Computed values

We ran N12 on Mg2 Se1 Te1 (P4/mmm) (remark: doubtful) and found that its static dielectric constant ε0 is 39.7.
We ran DFT-r2SCAN on Ge1 La4 O14 Si3 (Pm) and found that its static dielectric constant ε0 is 11.0.
We ran DFT-r2SCAN on B2 Ca1 O6 Si1 (R-3) (+1% equibiaxial strain in (11-20)) and found that its static dielectric constant ε0 is 8.7.
We ran DFT-r2SCAN on Ge1 N1 (Pnnm) and found that its static dielectric constant ε0 is 10.3.
When Br6 Cu2 Hf1 (R-3) is calculated with DFT-PBEsol, the static dielectric constant ε0 is 10.5.
When In1 N5 Sc4 (Immm) is calculated with DFT-PBEsol (remark: doubtful), the static dielectric constant ε0 is 46.7.
We ran DFT-PBEsol on Na2ThP2 (P-3m1) and found that its static dielectric constant ε0 is 21.6.
We ran DFT-r2SCAN on Br6 Ca1 In2 Pb1 (R3) (+3% strain along [0001], no Poisson relaxation) and found that its static dielectric constant ε0 is 18.0.
When Ca1 Na2 S1 Sn1 Te3 (Cm) (+1% equibiaxial strain in (100)) is calculated with DFT-PBEsol (remark: doubtful), the static dielectric constant ε0 is 8.0.
We ran DFT-PBEsol on Ag2 Al2 S1 Se3 (C2) (+3.6% strain along [100], no Poisson relaxation) (remark: doubtful) and found that its static dielectric constant ε0 is 9.7.
We ran DFT-r2SCAN on AgInGeTeS3 (P1) and found that its static dielectric constant ε0 is 9.8.
We ran DFT-PBEsol on C4 Cd1 Hg1 N4 S4 (I-4) (same cell size and shape as HgZnC4N4S4) and found that its static dielectric constant ε0 is 5.8.
We ran DFT-PBEsol on Sr2AlAsO6 (Fm-3m) (+2% uniaxial strain along [111], other dimensions held) (remark: doubtful) and found that its static dielectric constant ε0 is 19.8.
When F6 In1 Sb1 (C2/m) is calculated with DFT-r2SCAN, the static dielectric constant ε0 is 9.6.
We ran DFT-r2SCAN on chalcopyrite magnesium germanium diphosphide (+2.4% strain along [001], no Poisson relaxation) and found that its static dielectric constant ε0 is 10.8.
When CsGaSbH (P3m1) is calculated with DFT (LDA) (remark: doubtful: the k-mesh, or the interpolation on it, may be too coarse), the static dielectric constant ε0 is 13.7.
When Ca2 Cd1 O6 S1 (R-3) is calculated with DFT-PBEsol, the static dielectric constant ε0 is 17.9.
When AlInN2 (P-4m2) is calculated with PBEsol+D4 (remark: doubtful), the static dielectric constant ε0 is 10.7.
We ran DFT-PBEsol on As4 B4 Ga1 Sb1 (I-4) and found that its static dielectric constant ε0 is 12.0.
We ran DFT-PBEsol on MgZnTe2 (Pmc21) (-1.2% biaxial strain in the (100) plane) and found that its static dielectric constant ε0 is 9.4.
When Zn2Pb2SeS3 (Pm) is calculated with DFT-PBEsol, the static dielectric constant ε0 is 20.5.
When Ga1 In3 S3 Te1 (Pm) (+1% equibiaxial strain in (001)) is calculated with DFT-r2SCAN, the static dielectric constant ε0 is 15.5.
When F6 Li1 V1 (C2/m) (uniaxially strained by +2.4% along [001]) is calculated with r2SCAN+D3(BJ), the static dielectric constant ε0 is 7.2.
When Zn2SiO4 (I-42d) is calculated with r2SCAN+D3(BJ)-ATM, the static dielectric constant ε0 is 9.0. As measured, Zn2SiO4 (willemite, R-3) has a static permittivity of 6.5 (ceramic, microwave frequency, up to 97% dense, sintered at 1340 C).